DFT results

detailed balance with unit sticking on rev-vdW-DF2 predicts that Al(N(CH3)2)2(iPr-amd) adsorbed on Al/Cu-terminated η2-CuAl(001) (axes b < c < a) (iPr-amd: N,N'-diisopropylacetamidinate) (remark: this method missed its lab check on binding energies) has a desorption rate constant at 200 °C, log10(k/s⁻¹) of -4.2, a desorption rate constant at 300 °C, log10(k/s⁻¹) of 0.3 and a desorption rate constant at 400 °C, log10(k/s⁻¹) of 3.5.

detailed balance with unit sticking on rev-vdW-DF2 gives CH3CH2CH3 adsorbed on Rh(100) (remark: this method missed its lab check on binding energies) a desorption rate constant at 200 °C, log10(k/s⁻¹) of 10.7, a desorption rate constant at 300 °C, log10(k/s⁻¹) of 11.4 and a desorption rate constant at 400 °C, log10(k/s⁻¹) of 11.8.

detailed balance with unit sticking on rev-vdW-DF2 predicts that atomic F surface species on the Al-terminated (100) face of NiAl (remark: this method missed its lab check on binding energies) has a desorption rate constant at 200 °C, log10(k/s⁻¹) of -49.4, a desorption rate constant at 300 °C, log10(k/s⁻¹) of -38.3 and a desorption rate constant at 400 °C, log10(k/s⁻¹) of -30.5.

detailed balance with unit sticking on r2SCAN+rVV10//rev-vdW-DF2 gives Al(CH3CH(CH2)CH3)2Cl adsorbed on Al/Cu-terminated θ-CuAl2(101) (remark: the same calculation in rev-vdW-DF2 missed its lab check on binding energies) a desorption rate constant at 200 °C, log10(k/s⁻¹) of 0.3, a desorption rate constant at 300 °C, log10(k/s⁻¹) of 3.4 and a desorption rate constant at 400 °C, log10(k/s⁻¹) of 5.5.

detailed balance with unit sticking on rev-vdW-DF2 gives CH<sub>3</sub>CH<sub>2</sub>NH<sub>2</sub>/CoSi<sub>2</sub>(110) with mixed Co/Si termination (remark: this method missed its lab check on binding energies) a desorption rate constant at 200 °C, log10(k/s⁻¹) of 4.7, a desorption rate constant at 300 °C, log10(k/s⁻¹) of 6.8 and a desorption rate constant at 400 °C, log10(k/s⁻¹) of 8.3.

detailed balance with unit sticking on optB88-vdW//rev-vdW-DF2 predicts that the Zn(C<sub>2</sub>H<sub>5</sub>)<sub>2</sub>/W(110) adsorption system (remark: the same calculation in rev-vdW-DF2 missed its lab check on binding energies; some starts fell apart, so it may be short-lived) has a desorption rate constant at 200 °C, log10(k/s⁻¹) of -1.7, a desorption rate constant at 300 °C, log10(k/s⁻¹) of 1.5 and a desorption rate constant at 400 °C, log10(k/s⁻¹) of 3.8.

detailed balance with unit sticking on optB88-vdW//rev-vdW-DF2 gives Al(EtCp)I2 adsorbed on Al-terminated Ni2Al3(10-11) (remark: the same calculation in rev-vdW-DF2 missed its lab check on binding energies; an adsorbate's ring lies on the surface, and has nearly left its metal; some starts fell apart, so it may be short-lived) a desorption rate constant at 200 °C, log10(k/s⁻¹) of -14.0, a desorption rate constant at 300 °C, log10(k/s⁻¹) of -8.3 and a desorption rate constant at 400 °C, log10(k/s⁻¹) of -4.4.

detailed balance with unit sticking on optB88-vdW//rev-vdW-DF2 gives the IrF<sub>3</sub>/Ir(100) adsorption system (remark: the same calculation in rev-vdW-DF2 missed its lab check on binding energies) a desorption rate constant at 200 °C, log10(k/s⁻¹) of -28.6, a desorption rate constant at 300 °C, log10(k/s⁻¹) of -20.5 and a desorption rate constant at 400 °C, log10(k/s⁻¹) of -14.8.

detailed balance with unit sticking on optB88-vdW//rev-vdW-DF2 predicts that AlF<sub>3</sub> on Al-terminated D0₂₃-ZrAl<sub>3</sub>(110) (remark: the same calculation in rev-vdW-DF2 missed its lab check on binding energies) has a desorption rate constant at 200 °C, log10(k/s⁻¹) of -7.1, a desorption rate constant at 300 °C, log10(k/s⁻¹) of -3.0 and a desorption rate constant at 400 °C, log10(k/s⁻¹) of -0.1.

detailed balance with unit sticking on RPBE//rev-vdW-DF2 gives the MoCl<sub>4</sub> adsorbate on a Mo/Si-terminated (110) slab of tetragonal MoSi<sub>2</sub> (remark: the same calculation in rev-vdW-DF2 missed its lab check on binding energies) a desorption rate constant at 200 °C, log10(k/s⁻¹) of -13.4, a desorption rate constant at 300 °C, log10(k/s⁻¹) of -7.8 and a desorption rate constant at 400 °C, log10(k/s⁻¹) of -4.0.

detailed balance with unit sticking on r2SCAN+rVV10//rev-vdW-DF2 predicts that Ti(N(CH3)2)4 adsorbed on Si/Ti-terminated Ti5Si3(0001) (remark: the same calculation in rev-vdW-DF2 missed its lab check on binding energies; run without spin, with rev-vdW-DF2's change with spin added) has a desorption rate constant at 200 °C, log10(k/s⁻¹) of -13.9, a desorption rate constant at 300 °C, log10(k/s⁻¹) of -7.5 and a desorption rate constant at 400 °C, log10(k/s⁻¹) of -3.0.

detailed balance with unit sticking on RPBE//rev-vdW-DF2 gives Ru(CO)<sub>5</sub>/RuAl(110) with mixed Al/Ru termination (remark: the same calculation in rev-vdW-DF2 missed its lab check on binding energies; a pose with a barely broken bond is lower; some starts fell apart, so it may be short-lived) a desorption rate constant at 200 °C, log10(k/s⁻¹) of -3.6, a desorption rate constant at 300 °C, log10(k/s⁻¹) of 0.3 and a desorption rate constant at 400 °C, log10(k/s⁻¹) of 3.1.

detailed balance with unit sticking on rev-vdW-DF2 predicts that the BH<sub>2</sub>N(C(CH<sub>3</sub>)(NCH<sub>3</sub>))(CH<sub>3</sub>) adsorbate on the Ni(111) slab (remark: this method missed its lab check on binding energies; a lower, chelated state may have been missed) has a desorption rate constant at 300 °C, log10(k/s⁻¹) of -0.7 and a desorption rate constant at 400 °C, log10(k/s⁻¹) of 2.3.

detailed balance with unit sticking on optB88-vdW//rev-vdW-DF2 gives HfI4 adsorbed on Si-terminated HfSi(210) (axes b < c < a) (remark: the same calculation in rev-vdW-DF2 missed its lab check on binding energies) a desorption rate constant at 200 °C, log10(k/s⁻¹) of -17.6, a desorption rate constant at 300 °C, log10(k/s⁻¹) of -11.5 and a desorption rate constant at 400 °C, log10(k/s⁻¹) of -7.2.

detailed balance with unit sticking on RPBE//rev-vdW-DF2 gives the BH<sub>3</sub>/Pt(111) adsorption system (remark: the same calculation in rev-vdW-DF2 missed its lab check on binding energies) a desorption rate constant at 200 °C, log10(k/s⁻¹) of -1.7, a desorption rate constant at 300 °C, log10(k/s⁻¹) of 1.5 and a desorption rate constant at 400 °C, log10(k/s⁻¹) of 3.7.

detailed balance with unit sticking on optB88-vdW//rev-vdW-DF2 gives HN(CH<sub>3</sub>)<sub>2</sub>/ScSi(010) (Sc/Si-terminated, axis convention c < a < b) (remark: the same calculation in rev-vdW-DF2 missed its lab check on binding energies) a desorption rate constant at 200 °C, log10(k/s⁻¹) of 3.9, a desorption rate constant at 300 °C, log10(k/s⁻¹) of 6.0 and a desorption rate constant at 400 °C, log10(k/s⁻¹) of 7.5.

detailed balance with unit sticking on optB88-vdW//rev-vdW-DF2 gives NO/HfN(100) with mixed Hf/N termination (remark: the same calculation in rev-vdW-DF2 missed its lab check on binding energies) a desorption rate constant at 200 °C, log10(k/s⁻¹) of -15.9, a desorption rate constant at 300 °C, log10(k/s⁻¹) of -10.2 and a desorption rate constant at 400 °C, log10(k/s⁻¹) of -6.2.